CaSi (space group Cmcm), interstitial O next to a vacancy of Ca, in a hole beside the vacant site by r²SCAN (remark: not checked against measurements) -> formation energy relative to that of another arrangement of the same pair -0.47 eV, formation energy relative to the most stable O site in the extreme Ca-rich limit, where a native defect has zero formation energy 3.17 eV, formation energy relative to the most stable O site in the extreme Si-rich limit, where a native defect has zero formation energy 0.04 eV, formation energy above that of the most favorable O site, for chemical potentials at the middle of their allowed range 1.33 eV